Computed values

Crystal & System & Functional & Remark & Result \\
\hline
rearranged bare monoclinic HfO$_2$(001) after replacement of 0.9 O/nm² with 2 Cl each & cell area 1.05 nm² & r2SCAN+rVV10 & - & mean net atomic charge (Bader) of added Cl with 2 Hf neighbors -0.72 e; average Cl–Hf distance for added Cl with 2 bonded Hf neighbours 2.627 Å \\
AlN(0001), with NH2 on three in four of the top Al atoms and NH3 on the rest, after replacing 9.0 NH2 per nm² by Cl & 1.00 nm² cell & r2SCAN+rVV10 & the polar slab has an unscreened field & mean net atomic charge (Bader) of added Cl with 1 Al neighbors -0.82 e; average Cl–Al distance for added Cl with 1 bonded Al neighbours 2.134 Å \\